Computed values

ordered Sn₀.₁₂₅Ge₀.₇₅Si₀.₁₂₅ [R3m] by r2SCAN meta-GGA -> DOS near EF (about ±0.4 eV) 0.034 states/eV per atom
Hf₃Ta₄NbC₈ [Cm], neutral hafnium-site vacancy (site 3 of 3), calculated in a cell of 48 atoms by HISS -> DOS near EF (about ±0.4 eV) 0.188 states/eV per atom
SrRu₂GeAs [I4mm] by HSE03 -> DOS near EF (about ±0.4 eV) 0.403 states/eV per atom
CaCo₅Zn₇ [C2] by GGA-PBEsol -> DOS near EF (about ±0.4 eV) 0.744 states/eV per atom, spin polarization near the Fermi level -43.89 %, maximum spin magnetic moment on a single atom 1.361 μB
Mg₂PtSn [P4/mmm], copper replacing platinum, 1/8 substitution by r2SCAN meta-GGA -> DOS near EF (about ±0.4 eV) 0.325 states/eV per atom
YbPd2Pt [P4/mmm] by DFT-LDA -> DOS near EF (about ±0.4 eV) 0.791 states/eV per atom, mixing energy relative to YbPt₃ and YbPd₃ in the Pm3̄m structure -3.515 meV/atom
Sc₄RuPd₂Zn [C2/m] by vdW-DF-cx -> DOS near EF (about ±0.4 eV) 0.616 states/eV per atom
Hf₄C₂SbTe [P6̄m2], nitrogen replacing carbon, 1/8 substitution by r2SCAN+SOC -> DOS near EF (about ±0.4 eV) 0.300 states/eV per atom